| Crystal | Symmetry | Method | Result |
|---|---|---|---|
| monoclinic Ir2CoVTaMgSb3 | Cm, #8 | r2SCAN | formation energy from the elements -0.48 eV/atom |
| geikielite (TiMgO3) | R-3, #148 | r2SCAN | modulus of elasticity in shear 95 GPa; Young's modulus 242 GPa |